First-principles data

Q: What does r²SCAN+rVV10 give for a (0 1 0)-oriented ScGa7Se20 surface (Cm) (remark: perhaps lowered by a distortion)?
A: The surface energy is 0.61 J/m².